Within r2SCAN, CsRbLi2HfSe4 [P2] is found to have a mean distance from Cs to its 16 nearest neighbours of 4.026 Å and a mean distance from Rb to its 16 nearest neighbours of 4.009 Å.